Calculated properties

crystal; symmetry; method; result; measured
LiMg6; R-3, no. 148; r2SCAN with the coupling to phonons; Sommerfeld coefficient γ in r2SCAN, with any correction for spin-orbit coupling 7.56 mJ/(mol K²); -
TmS; Fm-3m; r2SCAN with the coupling to phonons; Sommerfeld coefficient γ in r2SCAN, with any correction for spin-orbit coupling 3.40 mJ/(mol K²); -
C4Hf3Nb; R-3m, no. 166; Eliashberg theory (on r2SCAN's linear response, with PBEsol's spin-orbit correction); "Sommerfeld coefficient γ in r2SCAN, with any correction for spin-orbit coupling 6.97 mJ/(mol K²); superconducting temperature by anisotropic Eliashberg theory in r2SCAN, with any correction for spin-orbit coupling 4.0 K; electron-phonon coupling λ 0.57; superconducting temperature by isotropic Eliashberg theory in r2SCAN, with any correction for spin-orbit coupling 3.8 K; spread of the superconducting gap over the Fermi surface in r2SCAN, with any correction for spin-orbit coupling 30 %; London penetration depth without defects in r2SCAN, with any correction for spin-orbit coupling 58 nm"; -
Sc3Te4; R3m; Eliashberg theory (on r2SCAN's linear response, with PBEsol's spin-orbit correction); "Sommerfeld coefficient γ in r2SCAN, with any correction for spin-orbit coupling 7.69 mJ/(mol K²); superconducting temperature by anisotropic Eliashberg theory in r2SCAN, with any correction for spin-orbit coupling 0.0 K; electron-phonon coupling λ in r2SCAN, with any correction for spin-orbit coupling 0.33; superconducting temperature by isotropic Eliashberg theory in r2SCAN, with any correction for spin-orbit coupling 0.0 K; product of λ and the phonons' mean square energy 91.6 meV²; logarithmic mean energy of the phonons that couple in r2SCAN, with any correction for spin-orbit coupling 13.8 meV"; -
Ti3CuO; Cmcm; r2SCAN with the coupling to phonons; Sommerfeld coefficient γ in r2SCAN, with any correction for spin-orbit coupling 14.38 mJ/(mol K²); -
LaMg6Sn2; P4/mmm; Eliashberg theory (on r2SCAN's linear response, with PBEsol's spin-orbit correction); "Sommerfeld coefficient γ in r2SCAN, with any correction for spin-orbit coupling 10.09 mJ/(mol K²); superconducting temperature by anisotropic Eliashberg theory in r2SCAN, with any correction for spin-orbit coupling 0.0 K; electron-phonon coupling λ in r2SCAN, with any correction for spin-orbit coupling 0.31; superconducting temperature by isotropic Eliashberg theory in r2SCAN, with any correction for spin-orbit coupling 0.0 K; product of λ and the phonons' mean square energy 90.7 meV²; logarithmic mean energy of the phonons that couple in r2SCAN, with any correction for spin-orbit coupling 12.9 meV"; -
Ge3Nb2Ti3; P63/mcm, no. 193; r2SCAN with the coupling to phonons; Sommerfeld coefficient γ in r2SCAN, with any correction for spin-orbit coupling 17.21 mJ/(mol K²); -
GaNiSc2Si5; Amm2, no. 38; r2SCAN with the coupling to phonons; Sommerfeld coefficient γ in r2SCAN, with any correction for spin-orbit coupling 11.78 mJ/(mol K²); -
OZr2; P-3m1, no. 164; r2SCAN with the coupling to phonons; Sommerfeld coefficient γ in r2SCAN, with any correction for spin-orbit coupling 2.64 mJ/(mol K²); -
C8TaTi7; Fm-3m, no. 225; Eliashberg theory (on r2SCAN's linear response, with PBEsol's spin-orbit correction); "Sommerfeld coefficient γ in r2SCAN, with any correction for spin-orbit coupling 8.15 mJ/(mol K²); superconducting temperature by anisotropic Eliashberg theory in r2SCAN, with any correction for spin-orbit coupling 0.0 K; electron-phonon coupling λ 0.30; superconducting temperature by isotropic Eliashberg theory 0.0 K; product of λ and the phonons' mean square energy in r2SCAN, with any correction for spin-orbit coupling 972 meV²; logarithmic mean energy of the phonons that couple in r2SCAN, with any correction for spin-orbit coupling 46.5 meV"; -
B3Zr2; Cmcm, no. 63; r2SCAN with the coupling to phonons; Sommerfeld coefficient γ in r2SCAN, with any correction for spin-orbit coupling 5.31 mJ/(mol K²); -
Hf2Se; P-3m1, no. 164; Eliashberg theory (on r2SCAN's linear response, with PBEsol's spin-orbit correction); "Sommerfeld coefficient γ in r2SCAN, with any correction for spin-orbit coupling 2.61 mJ/(mol K²); superconducting temperature by anisotropic Eliashberg theory in r2SCAN, with any correction for spin-orbit coupling 0.0 K; electron-phonon coupling λ in r2SCAN, with any correction for spin-orbit coupling 0.19; superconducting temperature by isotropic Eliashberg theory in r2SCAN, with any correction for spin-orbit coupling 0.0 K; product of λ and the phonons' mean square energy 39.8 meV²; logarithmic mean energy of the phonons that couple in r2SCAN, with any correction for spin-orbit coupling 10.7 meV"; -
delta-AuSn; -; Eliashberg theory (on r2SCAN's linear response, with PBEsol's spin-orbit correction); "Sommerfeld coefficient γ in r2SCAN, with any correction for spin-orbit coupling 2.40 mJ/(mol K²); superconducting temperature by anisotropic Eliashberg theory in r2SCAN, with any correction for spin-orbit coupling 0.9 K; electron-phonon coupling λ 0.549; superconducting temperature by isotropic Eliashberg theory in r2SCAN, with any correction for spin-orbit coupling 0.8 K; London penetration depth without defects in r2SCAN, with any correction for spin-orbit coupling 34 nm; coherence length without defects in r2SCAN, with any correction for spin-orbit coupling 1335 nm"; -
In4SbTe3; I4/mmm, no. 139; Eliashberg theory (on r2SCAN's linear response, with PBEsol's spin-orbit correction); "Sommerfeld coefficient γ in r2SCAN, with any correction for spin-orbit coupling 9.25 mJ/(mol K²); superconducting temperature by anisotropic Eliashberg theory in r2SCAN, with any correction for spin-orbit coupling 0.9 K; electron-phonon coupling λ 0.52; superconducting temperature by isotropic Eliashberg theory 0.9 K; London penetration depth without defects in r2SCAN, with any correction for spin-orbit coupling 40 nm; coherence length without defects in r2SCAN, with any correction for spin-orbit coupling 1184 nm"; In4SbTe3 (NaCl type, Fm-3m): superconducting temperature 1.5 K
alpha-Pt2Si; -; Eliashberg theory (on r2SCAN's linear response, with PBEsol's spin-orbit correction); "Sommerfeld coefficient γ in r2SCAN, with any correction for spin-orbit coupling 2.25 mJ/(mol K²); superconducting temperature by anisotropic Eliashberg theory in r2SCAN, with any correction for spin-orbit coupling 0.3 K; electron-phonon coupling λ 0.27; superconducting temperature by isotropic Eliashberg theory in r2SCAN, with any correction for spin-orbit coupling 0.0 K; product of λ and the phonons' mean square energy in r2SCAN, with any correction for spin-orbit coupling 117 meV²; logarithmic mean energy of the phonons that couple 11.9 meV"; -
Nb2S; P4/nmm, no. 129; r2SCAN with the coupling to phonons; Sommerfeld coefficient γ in r2SCAN, with any correction for spin-orbit coupling 8.12 mJ/(mol K²); -